Computed values

With r2SCAN with HSE06's shift, we obtain for niobium titanium tungsten oxide glass (Nb0.67Ti0.25W0.08O2.415) (remark: a learned potential made the glass) a calculated band gap energy by the Tauc method of 4.07 eV and a refractive index (633 nm) of 2.242. With r2SCAN with HSE06's shift, we obtain for boron aluminum germanium phosphorus oxide glass (B0.42Al0.28Ge0.22P0.08O1.69) (remark: a learned potential made the glass) a calculated band gap energy by the Tauc method of 5.89 eV and a refractive index (633 nm) of 1.581. Calculations on amorphous Hf45Ti24La23Al8 oxide with r2SCAN with HSE06's shift (remark: a learned potential made the glass) yield a calculated band gap energy by the Tauc method of 4.30 eV and a refractive index (633 nm) of 2.141. With r2SCAN with HSE06's shift, we obtain for amorphous Hf85Si8Zr7 oxide (remark: a learned potential made the glass) a calculated band gap energy by the Tauc method of 5.46 eV and a refractive index (633 nm) of 2.052. With r2SCAN with HSE06's shift, we obtain for amorphous Hf37Si32Al31 oxynitride with 5% N (remark: a learned potential made the glass) a calculated band gap energy by the Tauc method of 5.39 eV and a refractive index (633 nm) of 1.807. With r2SCAN with HSE06's shift, we obtain for Te-Si glass (26 at.% Si, balance Te) (remark: a learned potential made the glass; this method failed a lab check: Tauc gap, between like materials) a calculated band gap energy by the Tauc method of 0.973 eV. With r2SCAN with HSE06's shift, we obtain for amorphous Si80Ca20 oxynitride with 52% N (remark: a learned potential made the glass) a calculated band gap energy by the Tauc method of 4.94 eV and a refractive index (633 nm) of 1.819. With r2SCAN with HSE06's shift, we obtain for HfZrON glass (34.8 at.% Hf, 1.8 at.% Zr, 43.7 at.% O and 19.7 at.% N) (remark: a learned potential made the glass) a calculated band gap energy by the Tauc method of 3.56 eV and a refractive index (633 nm) of 2.348. Calculations on amorphous Zr50Y31Al19 oxide with r2SCAN with HSE06's shift (remark: a learned potential made the glass) yield a calculated band gap energy by the Tauc method of 5.34 eV and a refractive index (633 nm) of 2.031. With r2SCAN with HSE06's shift, we obtain for tin tungsten germanium oxide glass (Sn0.71W0.2Ge0.09O2.2) (remark: a learned potential made the glass) a calculated band gap energy by the Tauc method of 3.35 eV and a refractive index (633 nm) of 2.034. With r2SCAN with HSE06's shift, we obtain for GaInTe3 glass (remark: a learned potential made the glass; this method failed a lab check: Tauc gap, between like materials) a calculated band gap energy by the Tauc method of 0.828 eV. With r2SCAN with HSE06's shift, we obtain for SiCaON glass (31.8 at.% Si, 7.9 at.% Ca, 38 at.% O and 22.3 at.% N) (remark: a learned potential made the glass) a calculated band gap energy by the Tauc method of 5.39 eV and a refractive index (633 nm) of 1.735. With r2SCAN with HSE06's shift, we obtain for aluminum barium oxide glass (Al0.7Ba0.3O1.35) (remark: a learned potential made the glass) a calculated band gap energy by the Tauc method of 5.53 eV and a refractive index (633 nm) of 1.694. With r2SCAN with HSE06's shift, we obtain for titanium aluminum oxide glass (Ti0.6Al0.4O1.8) (remark: a learned potential made the glass) a calculated band gap energy by the Tauc method of 4.20 eV and a refractive index (633 nm) of 2.112. Calculations on zirconium lanthanum silicon oxide glass (Zr0.61La0.24Si0.15O1.88) with r2SCAN with HSE06's shift (remark: a learned potential made the glass) yield a calculated band gap energy by the Tauc method of 5.36 eV and a refractive index (633 nm) of 2.030. Calculations on Si-Zr-Al-O glass (cation ratio Si:Zr:Al = 83:9:8) with r2SCAN with HSE06's shift (remark: a learned potential made the glass) yield a calculated band gap energy by the Tauc method of 6.36 eV and a refractive index (633 nm) of 1.500. With r2SCAN with HSE06's shift, we obtain for silicon calcium oxide glass (Si0.53Ca0.47O1.53) (remark: a learned potential made the glass) a calculated band gap energy by the Tauc method of 6.40 eV and a refractive index (633 nm) of 1.632. Calculations on titanium magnesium oxide glass (Ti0.51Mg0.49O1.51) with r2SCAN with HSE06's shift (remark: a learned potential made the glass) yield a calculated band gap energy by the Tauc method of 4.35 eV and a refractive index (633 nm) of 2.074. With r2SCAN with HSE06's shift, we obtain for Al-Ti-Zr-O glass (cation ratio Al:Ti:Zr = 79:13:8) (remark: a learned potential made the glass) a calculated band gap energy by the Tauc method of 4.51 eV and a refractive index (633 nm) of 1.813. Calculations on titanium niobium oxide glass (Ti0.65Nb0.35O2.175) with r2SCAN with HSE06's shift (remark: a learned potential made the glass) yield a calculated band gap energy by the Tauc method of 4.03 eV and a refractive index (633 nm) of 2.369. With r2SCAN with HSE06's shift, we obtain for Nb-Ta-Ti-O glass (cation ratio Nb:Ta:Ti = 78:15:7) (remark: a learned potential made the glass) a calculated band gap energy by the Tauc method of 4.21 eV and a refractive index (633 nm) of 2.168. Calculations on hafnium niobium silicon oxide glass (Hf0.61Nb0.34Si0.05O2.17) with r2SCAN with HSE06's shift (remark: a learned potential made the glass) yield a calculated band gap energy by the Tauc method of 4.48 eV and a refractive index (633 nm) of 2.067. With r2SCAN with HSE06's shift, we obtain for magnesium zirconium titanium lanthanum oxide glass (Mg0.29Zr0.29Ti0.26La0.16O1.63) (remark: a learned potential made the glass) a calculated band gap energy by the Tauc method of 4.60 eV and a refractive index (633 nm) of 2.076. Calculations on HfAlBaON glass (24.1 at.% Hf, 11 at.% Al, 7.2 at.% Ba, 29.4 at.% O and 28.3 at.% N) with r2SCAN with HSE06's shift (remark: a learned potential made the glass) yield a calculated band gap energy by the Tauc method of 3.56 eV and a refractive index (633 nm) of 2.213.